First-principles data

## Ba3Sr3Sn2O2 (R-3m)
MACE-MPA-0 (machine-learned potential) results
second-order elastic constant C44: 29.75 GPa
ν_H: 0.221
speed of sound (longitudinal, polycrystalline): 4.086 km/s
polycrystalline transverse sound velocity: 2.446 km/s
elastic-constant Debye temperature T_D: 258.3 K

## Si3GeSn2 (P3m1), Sb_Sn center (site 1 of 4), 1 in 12
DFT-HSE06 results
density of states within about 0.4 eV of the Fermi energy: 0.173 states/eV per atom